Computed values

Formula & Space group & measured & Method & Bulk elastic modulus [GPa] \\
\hline
tetragonal CrNi₉Al₂ & P4/mmm & - & r2SCAN & 201 \\
cubic Sc₂RuIn & Fm3̄m & - & r2SCAN & 113 \\
cubic CdIn₅S₈ & F4̄3m & - & r2SCAN & 66 \\
alpha-MnTe & P63/mmc & bulk modulus 54 GPa & r2SCAN & 54 \\
tetragonal KPrTe₄ & P4/nbm & - & r2SCAN & 27 \\
orthorhombic Sr₃ThSe₇ & Imm2 & - & r²SCAN+rVV10 & 48 \\
BaSr2Y2Cu2PtO10 & C2/m & - & r²SCAN+U & 119 \\
orthorhombic Ba₂HgS₃ & Pnma & - & r²SCAN+rVV10 & 47 \\
monoclinic BaB₂S₄ & Cc & - & r²SCAN+rVV10 & 36 \\
tetragonal Pr₅GeSi₂ & I4/mcm & - & r2SCAN & 58 \\
monoclinic CuScAs₂O₇ & C2 & - & r2SCAN & 115 \\
anti-bixbyite trimagnesium dinitride & - & - & r2SCAN & 119 \\
orthorhombic Mg₄NiIn & Immm & - & r2SCAN & 49 \\
monoclinic AsSe₂ & C2 & - & r2SCAN & 13 \\
Nd2Ni2In & P4/mbm & - & r²SCAN+rVV10 & 80 \\
orthorhombic ZnGeAsP & I2₁2₁2₁ & - & r2SCAN & 77 \\
triclinic Cu₂Zn₃Sb₄O₁₆ & P1 & - & r²SCAN+U & 66 \\
Ge3Te4 & P1 & - & r2SCAN & 25 \\
K2CuP & Cmcm & - & r²SCAN+rVV10 & 28 \\
tetragonal Ga₂TeS₂ & I4₁md & - & r²SCAN+rVV10 & 33 \\
WC-type molybdenum monocarbide & - & - & r2SCAN & 364 \\
rhombohedral MnSnF₆ & R3̄ & - & r²SCAN+U & 16 \\
tetragonal Mn₅GeB₂ & I4/mcm & - & r2SCAN & 126 \\
orthorhombic strontium lanthanum gallate (SrLaGaO₄) & P2₁2₁2₁ & - & r2SCAN & 103 \\
tetragonal NiCd & P4/mmm & - & r2SCAN & 131 \\
hexagonal Sc₂ZnN & P6₃/mmc & - & r2SCAN & 105 \\
tetragonal Zn₄BeS₅ & I4̄ & - & r²SCAN+rVV10 & 85 \\
Th4Si3S & I4/mmm & - & r²SCAN+rVV10 & 99 \\
triclinic La₁₀C₄I₁₅ & P1̄ & - & r²SCAN+rVV10 & 25 \\
tetragonal Sr₄Nb₃O₁₀ & I4/mmm & - & r²SCAN+rVV10 & 168 \\
orthorhombic KCuZrSe₃ & Cmcm & - & r2SCAN & 37 \\
hexagonal Er₂SnC & P6₃/mmc & - & r2SCAN & 90 \\